HSE06+BSE predicts that Na$_2$LiInBr$_2$Cl$_4$ (P1) has a binding energy of the lowest direct exciton of 1.479 eV, an energy of the lowest bright exciton of 3.458 eV and a refractive index at 589 nm with excitons of 1.898.
r²SCAN+D3(BJ) predicts that ordered Al$_2$Sn$_{0.5}$Si$_{0.5}$Se (I$\bar{4}$) has a static dielectric constant of 12.7.
DFT-HSE06 gives La$_5$TiAl$_2$C$_2$ (I4/mmm) a formation energy of -0.26 eV/atom.
PET-OMat-S (machine-learned potential) predicts that ScPt5Al2 (I4/mmm) (remark: without LO-TO splitting) has a highest zone-center phonon of 346 cm-1.
RPA@r²SCAN predicts that half-Heusler NbRuSb (F$\bar{4}$3m) has a formation energy of -0.49 eV/atom.
mBEEF gives WTi$_4$C$_5$ (P$\bar{6}$m2) (remark: doubtful: it includes the strain energy of another functional's geometry) a formation energy of -0.20 eV/atom.
vdW-DF2 gives In4AsPSb2 (I-4) a calculated band gap of 0.00 eV.
DFT-HSE06 gives ordered RaBe$_2$As$_{0.5}$P$_{1.5}$ (Amm2) a formation energy of -0.73 eV/atom.
optB88-vdW gives GeSeTe (C2/m) a density of states within about 0.2 eV of the Fermi level of 0.373 states/eV per atom.
DFT-PBEsol predicts that Sc2BiLaO6 (Imm2, no. 44) (remark: doubtful) has an electron effective mass of 0.76 m_e.
DFT-r2SCAN predicts that LiScS2 (P-3m1) has a volume of 18.0 Å³/atom.
DFT-PBEsol gives ordered Sn$_{0.4}$Si$_{0.1}$Ge$_{0.5}$ (Cm) a volume of 26.9 Å³/atom.